crystal, space group, case, method, remark, result
MFM capacitor of tetragonal (P4mm) BaTiO3 (001) with its TiN(001) top and bottom electrodes shorted, -, "16 cation planes thick, ending in TiO2 below and BaO above, rock-salt TiN strained to fit the film, abrupt single-domain model, polarized toward the top interface", PBEsol on r²SCAN+rVV10 geometries, "not checked against measurements; the electrode is strained by up to 6.1%; carriers spilled into the film in r2SCAN+rVV10, so barriers and fields reflect a pinned band edge, not the interface", out-of-plane electric field in the film (negative if it opposes the polarization) -0.6 MV/cm
tetragonal rutile stannic oxide, -, "point defect Ti_Sn, charge +1, spin 1/2, about C2v symmetry, nucleus: Sn with 6 O at 2.06 to 2.09 Å, 4.2 Å from the atom with the most spin, mean of 4 alike", DFT-HSE06, the isotropic part lacks core polarization, isotropic ¹¹⁹Sn hyperfine coupling a 7.92 MHz; axial ¹¹⁹Sn hyperfine coupling b (A∥ = a + 2b) -0.36 MHz
aminated monoclinic HfO2(001) with 3.8 × 10¹⁴ cm⁻² bridging NH2 and 3.8 × 10¹⁴ cm⁻² bridging OH, -, "O atom (in ClMoO2; bonded to Mo, and to Hf of the surface) of the adsorbed product of the step N-H* + MoO2Cl2 → N-MoO2Cl* + HCl, coverage = 0.95/nm2", PBEsol ΔSCF on r²SCAN+rVV10 geometries, "its lab check passed, but had no case like this; the surface is metastable, as it has a lower form; the product may have lower forms", "core-level O 1s binding energy (from the vacuum level of the adsorbate-free surface, calibrated to one measured line) 534.86 eV; core-level O 1s binding-energy shift (relative to the substrate's own line) 0.05 eV"
an adlayer of C6H6 on Si-terminated Mo5Si3(110), -, 1.68 nm² cell, RPBE//rev-vdW-DF2, not checked against measurements, mean adsorption energy per adsorbate (negative if bound) (4.2 per nm²) 0.35 eV
"Si(100)-(2×1), with one H on each dimer atom", -, "band of the Si-H stretch of SiH bonded to three Si (one mode per cell) at the reacting site after the step Si-H* + HfCp(NMe2)3 → Si-Hf(C5H5)(NMe2)2* + HNMe2, 1.2 nm² cell", rev-vdW-DF2, the product may have lower forms, mean length of the stretching bonds 1.509 Å
amorphous indium-gallium oxide (1:2 In:Ga), -, "H atom (neighbours Ga at 1.55 Å (which has 4 O); nearest O at 2.35 and 2.65 Å) at interstitial H (charge -1; as H on metal; nearest metals Ga at 1.5 Å, Ga at 2.2 Å, Ga at 2.8 Å, Ga at 3.1 Å and Ga at 3.7 Å)", LAK on r²SCAN geometries, "such values missed their lab check, which had only other elements; a learned potential made the glass; usually not the lowest form at this charge; includes a lasting rearrangement of the glass", quadrupole coupling C_Q of ²H 0.092 MHz; field-gradient asymmetry η 0.05
a free-standing (010) film of 6 cation layers cut from polar orthorhombic (Pca21) Hf0.5Zr0.5O2, -, "polar axis c, Hf and Zr in alternate planes, with 4 H2O taken up on each face per 27 Å² cell", HSE06 on r²SCAN+rVV10 geometries, not checked against measurements, energy relative to the bulk monoclinic (P21/c) phase and free H2O at 0 K -106.1 meV per cation; energy of the crystal that it was cut from relative to the bulk monoclinic (P21/c) phase 66.5 meV per cation
carbon, Fd-3m, "point defect Ca_C, q = -1, S = 1/2, no scattering by free electrons or holes", r²SCAN + T-matrix and Boltzmann transport, this method missed its lab check on dopants that give free carriers; leaves out scattering by the defect's spin or reorientation, threshold defect concentration (lowering the lattice thermal conductivity at 300 K by 10%) 1.2e+18 cm⁻³; threshold defect concentration (lowering the lattice thermal conductivity at 300 K by 50%) 1.6e+19 cm⁻³
bare Ru(0001), -, "Cl atom (in Cl3Hf; bonded to Hf) of the adsorbed product of the step HfCl4 → HfCl3* + Cl*, coverage 0.99 per nm²", r²SCAN+rVV10, the product may have lower forms, bond length Cl-Hf 2.33 Å; height above the adsorbate-free surface's top heavy atom 3.9 Å
attack of aqueous HCl on SiH(SiH3)2–H (molecular model of Si) with Si–H bond rupture, -, "3 additional explicit water molecules, 1 M preassociated etchant, direct pathway without adduct formation", ωB97M-V/C-PCM//B3LYP-D4, this method missed its lab check; the change with temperature is unreliable, "log10 of the Eyring rate per bond in s⁻¹ (80 °C, 1 mol/L of preassociated etchant) -4.3"
surface reaction cyclo[C(CHCH)CHCHCHCHCH](ads) → cyclo[C(CHCH)CCHCHCHCH](ads) + H(ads) on Mo(321), -, -, rev-vdW-DF2, -, C-H distance in the transition state (breaking bond) 1.62 Å; magnitude of the transition state's imaginary frequency (rigid slab) 912 cm-1; net Bader charge on the adsorbate in the transition state -2.30 e; zero-point correction to the forward barrier -0.19 eV
"H:Si0.5Ge0.5(100)-2×1 (two H per dimer, one on each atom)", -, "reaction Si-H* + Hf(NEtMe)4 → Si-Hf(NEtMe)3* + HNEtMe (ligand exchange on a hydrogen-ended surface), surface supercell of 1.22 nm²", ωB97M-V//r²SCAN+rVV10, not checked against measurements; one random arrangement of the alloy, "adsorption energy before reaction (negative if bound) -1.01 eV; reaction energy (from the separated reactants to the separated products) -0.22 eV; reaction energy (from the separated reactants to the separated products, at the best site found) -0.35 eV; reaction energy (from the separated reactants to the adsorbed products, before desorption) -0.78 eV; desorption energy of the gaseous product 0.56 eV"